Simulation summary

GdPd$_{2}$P$_{2}$ (space group I4/mmm), (100) surface, 4.1 Å thick film
functional: DFT (r2SCAN)
remark: doubtful
density of states within about 0.2 eV of the Fermi level: 0.400 states/eV per atom
spin polarisation near the Fermi level: 10.59 %